sinoite (Si<sub>2</sub>N<sub>2</sub>O), germanium replacing silicon, charge -2, atom: Ge with 1 O at 1.83 Å and 2 N at 2.03 to 2.04 Å, part of the defect by HSE06 ΔSCF on r²SCAN geometries (remark: such values missed their lab check; metastable, as the same atoms form a lower defect) -> Ge 2p binding energy minus that of germanium substituting for silicon in charge state 0 -3.21 eV
W in Pm-3n, interstitial Cl, under 1 bar of Cl2, if no compound forms by r²SCAN+rVV10 on rescaled r²SCAN geometries (remark: not checked against measurements) -> log10 of the chlorine solubility (atoms per host atom) at 100 °C -89.4, log10 of the chlorine solubility (atoms per host atom) at 400 °C -51.9, log10 of the chlorine solubility (atoms per host atom) at 800 °C -34.4
alpha-Al<sub>2</sub>O<sub>3</sub>, nitrogen replacing oxygen neighboring an oxygen vacancy, net spin 1 μB at charge 0 and 0 μB at charge -1 by HSE06 -> acceptor ionization energy (0/-1) 4.65 eV, (0/-1) defect level below the bottom of the conduction band 3.46 eV
unsupported 6-cation-layer (111) slab cleaved from ferroelectric o-Hf<sub>0.5</sub>Zr<sub>0.5</sub>O<sub>2</sub> (Pca21), polar axis c, Hf and Zr in alternate planes, 1×2 cell, with 2 × (OH⁻ added on the positive face and H⁺ added on the negative face), doped with 2 Y for Hf and 1 O vacancy per 91 Å² cell, dopants in the middle layers by PBEsol on r²SCAN+rVV10 geometries (remark: not checked against measurements; sensitive to the arrangement of H; its sign can depend on which middle layer the dopants took) -> change in E<sub>vac</sub>(positive polar face) − E<sub>vac</sub>(negative polar face) due to doping 0.07 eV
Ru in P6<sub>3</sub>/mmc, #194, Si-F complex (substitutional Si and off-center substitutional F on two Ru sites), 96-site supercell, 3.46 Å apart, on lattice sites 3.79 Å apart, sharing 2 host neighbours, F beside 3 Ru by PBEsol on rescaled r²SCAN geometries (remark: the same calculation in r2SCAN missed its lab check on indium's pairs in Cu and Ag; may include binding to the vacancy beside F; the interaction reaches far, so further shells and periodic images may matter) -> E<sub>b</sub> (positive if bound) -0.018 eV
Ir(100) surface reaction *Ir(acac)3 → *Ir(acac)2 + *acac, acac: acetylacetonate by r²SCAN+rVV10//rev-vdW-DF2 (remark: the same calculation in rev-vdW-DF2 missed its lab check; DFT didn't follow the whole path) -> intrinsic activation energy of the surface step, from the adsorbed reactant 1.71 eV, energy of the activated complex relative to the reactant in the gas phase -2.21 eV
Zn segregated at the Σ3 (111)[1-10] symmetric tilt grain boundary in fcc Rh, substituting for Rh 2.2 Å from the boundary plane, one solute atom per 0.75 nm² by r²SCAN (remark: this method missed its lab check) -> E<sub>seg</sub> relative to a substitutional site in bulk Rh (negative if bound) -0.09 eV
reaction Co(iPr-dad)2* → Co(CH3CH(CH3)NCHCNCH(CH3)CH3)(iPr-dad)* + H* on Co/Si-terminated CoSi(100) precovered with 1.9 N(CH3)2 per nm², 1.56 nm² cell, iPr-dad: 1,4-diisopropyl-1,4-diazabutadiene by RPBE//rev-vdW-DF2 (remark: any barrier to entering the layer is left out; the top lies below the separated reactants or products) -> energy of the activated complex relative to the reactant in the gas phase 1.99 eV
short-circuited Mo(110)/Hf<sub>0.5</sub>Zr<sub>0.5</sub>O<sub>2</sub>(001)/Mo(110) capacitor with a polar Pca2_1 film, 8 cation planes thick, ordered alloy, bcc Mo strained to fit the film, abrupt single-domain model, polarization counted from cubic fluorite, with Pt in place of the metal of the electrode's first plane at its top interface, polarized away from the top interface by TASK on r²SCAN+rVV10 geometries (remark: not checked against measurements; an electrode reconstructed) -> modification-induced shift of the top electron barrier height relative to the unmodified interface 0.70 eV
O vacancy in the interface region of SiO<sub>2</sub> on Si(001), model 3, 0.9 Å into the Si from interface 1, total charge 0, reaction: Si-Si + H2 → Si-H + H-Si by r²SCAN (remark: one path at one site in one model; not checked against measurements) -> energy barrier from the initial state to the transition state 1.48 eV, reverse activation energy 2.03 eV, energy difference between final and initial states, E<sub>f</sub> − E<sub>i</sub> -0.55 eV
AbC AbC-stacked parallel CdCl<sub>2</sub>-on-SnSe<sub>2</sub> heterobilayer, sites lettered from the bottom, anions in capitals, strained to a common lattice by optB86b-vdW (remark: not checked against measurements; sensitive to the choice of valence shells) -> interlayer separation measured between the facing planes of atoms 3.067 Å
reaction Ni(CH2CHCH2)Cp(g) + 2 SiH3CH3(g) → NiSi2(s) + CpH(g) + 3/2 C2H2(g) + 7/2 H2(g) + 2 CH3(g) by ωB97M-V with measured sublimation enthalpies and rev-vdW-DF2's formation energy of the solid (remark: this method missed its lab check) -> Δ<sub>r</sub>H(298 K) 4.89 eV
amorphous In-Ga-Zn oxide (In:Ga:Zn = 5:1:3), Zn atom (with a share of the trapped electrons; neighbours O at 2.00, 2.02 and 2.03 Å; nearest metal Ga at 2.46 Å; 1.57 Å from the defect) at an O vacancy (charge 0; the missing O was bonded to 1 In, 1 Ga and 1 Zn; nearest metals Ga at 1.4 Å, Zn at 1.6 Å, In at 2.1 Å, Zn at 3.3 Å and Zn at 3.4 Å) by HSE06 ΔSCF on r²SCAN geometries (remark: not checked against measurements; a learned potential made the glass) -> core-electron binding energy shift ΔCEBE of Zn 2p from the Zn mean in the defect-free film -0.04 eV
the reaction AlH(CH3)2* → AlH(CH3)* + CH3* on Al-terminated θ-CuAl2(001) precovered with 2.2 Me-amd per nm², 1.83 nm² cell, Me-amd: N,N'-dimethylacetamidinate by rev-vdW-DF2 (remark: this method puts whole depositions too far uphill; the layer has a lower arrangement that the search missed) -> reaction energy with each species adsorbed separately 0.15 eV
monoclinic HfO<sub>2</sub>, carbon replacing oxygen neighboring tantalum replacing hafnium, charge +2, spin 1/2, on the O site with 3 Hf at a mean 2.08 Å, about C1 symmetry, nucleus: Hf with 7 O at 2.03 to 2.24 Å, 3.11 Å from the atom with the most spin by HSE06 -> atomic spin population (Voronoi partitioning) 0.010 electrons, s-orbital spin population in the atom's PAW sphere 0.001 electrons, PAW-sphere p spin population of the atom 0.001 electrons, d-orbital spin population in the atom's PAW sphere 0.008 electrons
rutile GeO<sub>2</sub>, potassium interstitial by DD-RSH-CAM + a hydrogenic model with r²SCAN's band mass (remark: a lower state may be missing; the host's gap may be too wide; this method missed its lab check) -> (+1/0) defect level above the top of the valence band 5.17 eV, donor ionization energy (+1/0) 0.02 eV
product adduct in the gas-phase ligand-exchange reaction of ZrF<sub>4</sub> with GeH<sub>4</sub> to give ZrHF<sub>3</sub> and GeH<sub>3</sub>F, singlet by ωB97X-D3(BJ) -> r_Ge–F (bond formed during the reaction) 1.81 Å, bond order (Mayer) of the Ge–F bond formed on going from reactants to products 0.69
zircon-type ZrSiO<sub>4</sub>, nitrogen replacing oxygen neighboring phosphorus replacing silicon, in its lowest form at each charge by HSE06 (remark: not checked against measurements) -> defect relaxation volume for q = 0 -0.4 Å3, dE_f/dε for biaxial strain in the (001) plane, tension positive, q = 0 -25 meV/%, strain derivative of the defect formation energy for uniaxial stress along [100] (tensile strain positive), charge state 0, minimum over defect orientations -17 meV/%, highest slope of formation energy vs. tensile strain among defect orientations, uniaxial stress along [100], charge 0 -7 meV/%
4H-SiC, interstitial carbon neighboring an oxygen interstitial, 4H polytype, charge -1, Cs symmetry by r²SCAN -> C–C bond length at the defect 1.406 Å, d(O–C) at the defect 1.429 Å, net integrated spin magnetization 1 μB
unsaturated bond on a Ga atom bonded to three N atoms, close to the interface of HfO<sub>2</sub> on GaN(0001), 0.7 Å into the GaN from interface 1, the Ga face, (0001), of GaN against HfO2, total charge 0, reaction: Ga• + NH3 → Ga-NH2 + H by r²SCAN + harmonic transition-state theory (remark: one path at one site in one model; the released atom ends up bonded, not free; the products have a lower arrangement; the end differs between HSE06 and r2SCAN; only H's modes are counted, with one too many at the saddle; no tunnelling; not checked against measurements) -> KIE (k<sub>H</sub>/k<sub>D</sub>) of the reverse reaction at 125 °C 0.9, KIE (k<sub>H</sub>/k<sub>D</sub>) of the reverse reaction at 400 °C 1.0
melt-quenched amorphous InGaZnO<sub>4</sub> (quench rate 3 K/ps), O atom (bonded to 3 In and 1 Zn; 3.99 Å from the defect) at an O vacancy with one H 2.4 Å away (charge -1; as H on metal; the missing O was bonded to 2 Ga and 1 Zn; the metals nearest to the vacant site are Zn at 1.4 Å, Ga at 1.4 Å, Ga at 2.0 Å, Zn at 3.4 Å and Zn at 3.7 Å) by r²SCAN (remark: such values missed their lab check; a learned potential made the glass; it may ionize in a larger cell; metals trap two of the electrons, and in HSE06 such forms are almost never as stable as charge +1) -> oxygen-17 quadrupolar coupling C_Q 1.89 MHz, electric-field-gradient (EFG) asymmetry η 0.52
bare Co(0001) surface, Cl atom (bonded to 3 Co of the surface; one of 4 alike) of reacted SnCl4 (split into Sn (on Co) and 4 × Cl (on Co)), coverage 1.19 per nm² by PBEsol ΔSCF on r²SCAN+rVV10 geometries (remark: not checked against measurements; other products may be lower) -> Cl 2p3/2 binding energy shift relative to Cl bonded to Sn in gas-phase SnCl<sub>4</sub> (work function of the adsorbate-free surface added) -2.46 eV
polar orthorhombic (Pca21) Hf<sub>0.5</sub>Zr<sub>0.5</sub>O<sub>2</sub>, clamped to the polar phase's (101) plane at +1% biaxial strain, in its own lowest orientation, one quasi-random Hf16Zr16O64 cell by r²SCAN+rVV10 -> volume/cation 33.89 Å3, mean in-plane stress (tensile positive) 3.7 GPa
Ru<sub>2</sub>Al<sub>3</sub> in I4/mmm, #139, vacancy-assisted lanthanum migration, on Ru's site, paired with a vacancy of Ru by r²SCAN (remark: this method missed its lab check) -> extrinsic diffusion activation energy (fixed vacancy concentration) 2.37 eV
A-type La<sub>2</sub>O<sub>3</sub>, nitrogen replacing oxygen, charge -1, at a 4-fold site of O, C3v symmetry, local vibrational mode: the only one, 2-fold degenerate by RPBE at r²SCAN's lattice (remark: its lab check passed, but had no case like this; may lie within the host's longitudinal optical band) -> ω<sub>harm</sub> 548 1/cm
(100) surface of β-ZrF<sub>4</sub>, reaction Zr(N2H4)* + 4 F* → Zr vacancy + ZrF4(N2H4)(g) at a top Zr atom (originally bonded to 6 F), 1.54 nm² cell by ωB97M-V//r²SCAN+rVV10 (remark: not checked against measurements; a state may be metastable) -> E<sub>des</sub> of the etch product 4.34 eV
CH<sub>3</sub>F(ads) → CH<sub>3</sub>(ads) + F(ads) on the Pt(111) surface by rev-vdW-DF2 -> C-F separation at the saddle point for the dissociating bond 1.97 Å, ν‡ (magnitude of the imaginary frequency, fixed slab) 592 1/cm, net Bader charge on the adsorbate in the activated complex -0.18 e, change in forward activation energy on including zero-point energy -0.11 eV
zinc-blende InP in F-43m, Mn on In's site, charge -1, spin 5/2, about Td symmetry, nucleus: P with 4 In at 2.55 to 2.57 Å, 4.89 Å from the atom with the most spin, mean of 12 alike by PBEsol on HSE06 geometries -> atomic spin population (Voronoi partitioning) 0.001 electrons
sublimation Al2(C6H14NO)2(Me)4(s) → Al2(C6H14NO)2(Me)4(g) (C6H14NO has SMILES CC(C)N([O-])C(C)C), molecular crystal, space group P-1, 1 formula unit per primitive cell by r²SCAN+rVV10//rev-vdW-DF2 (remark: the same calculation in rev-vdW-DF2 missed its lab check on differences between like compounds) -> static sublimation energy without vibrational contributions 132.2 kJ mol⁻¹, Δ<sub>sub</sub>H at 298 K 129.6 kJ mol⁻¹
cubic Y2O3 in Ia-3, Zr on Y's site next to interstitial H, charge -1, C1 symmetry, local vibrational mode: the highest of 3 by r²SCAN -> kinetic energy distribution (KED) fraction for the H atom in the defect 0.98, angle between ⟨110⟩ and the displacement of the defect H atom 6 degrees
diamond cubic Si in Fd-3m, Ga on Si's site next to Te on Si's site, charge 0, spin 1/2, about C3v symmetry, nucleus: Ga with 3 Si at 2.37 Å and 1 Te at 2.72 Å, part of the defect, 4.32 Å from the atom with the most spin by HSE06 (remark: the cell is far too small for this state; sensitive to the k-mesh; the isotropic part lacks core polarization) -> ⁶⁹Ga A-tensor eigenvalue of least magnitude 14.9 MHz, intermediate-magnitude principal value of the ⁶⁹Ga hyperfine tensor 14.9 MHz, ⁶⁹Ga principal hyperfine coupling constant (largest in magnitude) 25.3 MHz
m-ZrO<sub>2</sub>, nickel replacing zirconium, net spin 2 μB at charge 0 and 1 μB at charge -1 by HSE06 (remark: the same atoms are lower as another defect; the host also self-traps holes; from an extrapolated curve; such barriers missed their lab check, and real ones can be far lower) -> hole capture barrier E<sub>b</sub> (classical, CCD, initial charge state q = -1) 0.01 eV, Marcus activation energy for hole capture by the defect in charge state -1 0.01 eV